compound; symmetry; system; theory; remark; result
ZrSiC2; P6_3mc; +1% (0001) biaxial strain; GGA-PBEsol; -; lowest optical phonon at the zone centre (negative if imaginary) 19.11 cm⁻¹
Hg2SSe; Cm; -; GGA-PBE; -; volume 28.9 Å³/atom
PbWS3Se; P3m1; at 3 GPa; rev-vdW-DF2; -; density of states within about 0.2 eV of the Fermi level 0.615 states/eV per atom
GeBi2Te4; -; sheet, -1.6% biaxial strain in its plane; GGA-PBEsol; doubtful; ionization potential 5.06 eV